Calculated properties

InRhF6 (indium rhodium fluoride) in No. 12, calculated at 300 K
functional: r²SCAN+rVV10
cutoff frequency for 50% of the phonon heat transport: 70 1/cm
cutoff frequency for 90% of the phonon heat transport: 215 1/cm

dolomite-type BaSn(BO3)2, calculated at 600 K
functional: r²SCAN
cutoff frequency for 50% of the phonon heat transport: 55 1/cm
cutoff frequency for 90% of the phonon heat transport: 196 1/cm

lanthanum yttrium sulfide in No. 62, calculated at 600 K
functional: r²SCAN+rVV10
cutoff frequency for 50% of the phonon heat transport: 47 1/cm
cutoff frequency for 90% of the phonon heat transport: 180 1/cm

Zr2N2S in No. 194, calculated at 600 K
functional: r²SCAN
cutoff frequency for 50% of the phonon heat transport: 107 1/cm
cutoff frequency for 90% of the phonon heat transport: 243 1/cm

GaRhF6 (gallium rhodium fluoride) in No. 148, calculated at 300 K
functional: r²SCAN
cutoff frequency for 50% of the phonon heat transport: 76 1/cm
cutoff frequency for 90% of the phonon heat transport: 164 1/cm

Ca2SnVO6 (calcium tin vanadium oxide) in No. 14, calculated at 600 K
functional: r²SCAN+U
cutoff frequency for 50% of the phonon heat transport: 87 1/cm
cutoff frequency for 90% of the phonon heat transport: 256 1/cm

double perovskite Sr2NdSbO6, calculated at 600 K
functional: r²SCAN
cutoff frequency for 50% of the phonon heat transport: 56 1/cm
cutoff frequency for 90% of the phonon heat transport: 248 1/cm

BaAl4O7 (barium aluminum oxide) in No. 15, calculated at 600 K
functional: r²SCAN
cutoff frequency for 50% of the phonon heat transport: 62 1/cm
cutoff frequency for 90% of the phonon heat transport: 435 1/cm